{"compound": "monoclinic Ga2Ba2SiO7", "space_group": "P2_1", "method": "DFT-r2SCAN", "static dielectric constant κ": 8.6}
{"compound": "tetragonal BeSe", "space_group": "P4_2/mnm", "method": "DFT-r2SCAN", "vibrational Helmholtz free energy at 50 K [meV per atom]": 58, "vibrational Helmholtz free energy at 100 K [meV per atom]": 56, "vibrational Helmholtz free energy at 200 K [meV per atom]": 45, "vibrational Helmholtz free energy at 298 K [meV per atom]": 26, "vibrational Helmholtz free energy at 600 K [meV per atom]": -71, "vibrational Helmholtz free energy at 1000 K [meV per atom]": -255}